DFT results

Task: estimate the r2SCAN+rVV10 result for CrH(NH2)2 [C2/c].
Answer: density 2.21 g/cm³, energy above competing phases 27 meV/atom and cohesive energy 3.52 eV/atom

Q: What does DFT (r2SCAN) give for LiAlSiS4 [I-4]?
A: The density is 2.12 g/cm³, the energy above competing phases is 5 meV/atom and the cohesive energy is 4.26 eV/atom.

Task: estimate the DFT (r2SCAN) result for Er2NiSb2 [R3m].
Answer: density 8.77 g/cm³, energy above competing phases 15 meV/atom and states at Fermi level 0.14 per eV per atom

Q: What does DFT (r2SCAN) give for Mn4FeBe7 [P-3m1]?
A: The density is 4.77 g/cm³, the energy above competing phases is 68 meV/atom, the cohesive energy is 3.82 eV/atom and the states at Fermi level is 0.13 per eV per atom.

Q: What does DFT (r2SCAN) give for Ca3Ir4Ge4 [I-43m]?
A: The density is 8.99 g/cm³, the energy above competing phases is -15 meV/atom, the cohesive energy is 5.32 eV/atom and the states at Fermi level is 0.59 per eV per atom.

Q: What does DFT (r2SCAN) give for rock-salt lanthanum bismuthide?
A: The density is 7.82 g/cm³, the energy above competing phases is -270 meV/atom, the cohesive energy is 4.42 eV/atom and the states at Fermi level is 0.07 per eV per atom.

Task: estimate the DFT (r2SCAN) result for HfTaFe3Be [P-3m1].
Answer: density 11.26 g/cm³, energy above competing phases 45 meV/atom, cohesive energy 5.53 eV/atom and states at Fermi level 0.72 per eV per atom

Task: estimate the DFT (r2SCAN) result for Rb2CuSb [Cmcm].
Answer: density 4.07 g/cm³, energy above competing phases 17 meV/atom and cohesive energy 2.37 eV/atom

Task: estimate the DFT (r2SCAN) result for orthorhombic arsenic.
Answer: density 5.05 g/cm³, energy above competing phases 0 meV/atom and cohesive energy 2.87 eV/atom
Experiment gives it a density of 5.577 g/cm³ (arsenolamprite, X-ray density). Experiment gives As (R-3m) a cohesive energy of 290 kJ/mol (standard atomisation enthalpy).

Q: What does r2SCAN+U give for LiMnO(AsO4) [P-1]?
A: The density is 4.35 g/cm³ and the energy above competing phases is 30 meV/atom.

Task: estimate the r2SCAN+U+rVV10 result for NiMn2VO6 [P1].
Answer: density 5.29 g/cm³

Task: estimate the r2SCAN+rVV10 result for EuBeSi [P6_3/mmc].
Answer: density 5.39 g/cm³, cohesive energy 4.18 eV/atom and states at Fermi level 0.852 per eV per atom

Q: What does DFT (r2SCAN) give for thallium tetrathiophosphate (Tl3PS4) [R3m]?
A: The density is 6.08 g/cm³ and the cohesive energy is 3.18 eV/atom.
Experimentally, Tl3PS4 (K3PS4 type, Pnma) has a density of 6.04 g/cm³ (X-ray density, X-ray diffraction).

Q: What does DFT-PBE give for Cs12S5F2 [Cmmm]?
A: The density is 3.62 g/cm³, the energy above competing phases is 14 meV/atom and the cohesive energy is 2.73 eV/atom.

Task: estimate the DFT-PBE result for KLaTe2 [Fd-3m].
Answer: density 4.57 g/cm³, energy above competing phases 8 meV/atom and cohesive energy 3.97 eV/atom

Task: estimate the DFT-PBE result for KZnAs [P-6m2].
Answer: density 3.62 g/cm³, energy above competing phases 8 meV/atom and cohesive energy 2.12 eV/atom

Task: estimate the r2SCAN+rVV10 result for TlSnSbSe3 [C2/m].
Answer: density 6.87 g/cm³, energy above competing phases 10 meV/atom and cohesive energy 3.20 eV/atom

Task: estimate the DFT (r2SCAN) result for Sr4Fe4O11 [Cmmm].
Answer: density 5.44 g/cm³, energy above competing phases -16 meV/atom and cohesive energy 5.35 eV/atom

Task: estimate the DFT (r2SCAN) result for LiAgAl2S4 [Pmn2_1].
Answer: density 3.01 g/cm³ and cohesive energy 4.11 eV/atom

Q: What does DFT (r2SCAN) give for Ti2V3Ga [P6_3/mmc]?
A: The density is 5.94 g/cm³, the energy above competing phases is 68 meV/atom, the cohesive energy is 4.53 eV/atom and the states at Fermi level is 1.29 per eV per atom.

Q: What does r2SCAN+rVV10 give for rhombohedral silver bismuth selenide [R-3m]?
A: The density is 8.08 g/cm³, the energy above competing phases is -9 meV/atom and the cohesive energy is 3.11 eV/atom.
In experiments on AgBiSe2 (P-3m1), the density is 7.95 g/cm³ (300 K, X-ray density).

Task: estimate the r2SCAN+D4 result for β-hafnium nitride bromide.
Answer: density 8.12 g/cm³ and energy above competing phases -153 meV/atom

Q: What does r2SCAN+rVV10 give for K3Rh8Sb8 [I4/mmm]?
A: The density is 6.53 g/cm³, the energy above competing phases is 59 meV/atom, the cohesive energy is 4.24 eV/atom and the states at Fermi level is 0.23 per eV per atom.

Task: estimate the DFT (r2SCAN) result for K2MgBeF6 [Fm-3m].
Answer: density 3.36 g/cm³, energy above competing phases 124 meV/atom and cohesive energy 4.61 eV/atom

Task: estimate the DFT-PBE result for CsAlTiO4 [F-43m].
Answer: density 3.17 g/cm³, energy above competing phases 11 meV/atom and cohesive energy 5.95 eV/atom

Q: What does DFT (r2SCAN) give for Mg2Ni3GaH2 [P4/mmm]?
A: The density is 5.88 g/cm³, the cohesive energy is 3.37 eV/atom and the states at Fermi level is 0.256 per eV per atom.

Task: estimate the DFT (r2SCAN) result for Sr2MnMoO6 [I4/m].
Answer: density 5.52 g/cm³ and cohesive energy 5.63 eV/atom
Measurements on Sr2MnMoO6 ((NH4)3FeF6 type, Fm-3m) find a density of 5.516 g/cm³ (X-ray density).

Q: What does DFT (r2SCAN) give for lithium platinate (Li2PtO3) [C2/m]?
A: The density is 7.67 g/cm³, the energy above competing phases is -78 meV/atom and the cohesive energy is 4.39 eV/atom.

Task: estimate the r2SCAN+rVV10 result for GdNiZnGa3 [Pmma].
Answer: density 8.29 g/cm³, energy above competing phases 35 meV/atom, cohesive energy 3.85 eV/atom and states at Fermi level 0.21 per eV per atom

Task: estimate the DFT (r2SCAN) result for Hf2BSe [P63/mmc].
Answer: density 10.98 g/cm³, energy above competing phases -103 meV/atom, cohesive energy 6.55 eV/atom and states at Fermi level 0.38 per eV per atom

Task: estimate the DFT-PBE result for antimony sulfide iodide (SbSI) [Pnma].
Answer: density 4.55 g/cm³, energy above competing phases -15 meV/atom and cohesive energy 2.68 eV/atom
As measured, it has a density of 5.33 g/cm³ (308 K, X-ray).

Task: estimate the DFT (r2SCAN) result for lithium indium sulfide (LiInS2) [Pm].
Answer: density 3.39 g/cm³, energy above competing phases 25 meV/atom and cohesive energy 3.58 eV/atom
In experiments on LiInS2 (orthorhombic, Pna21), the density is 3.54 g/cm³.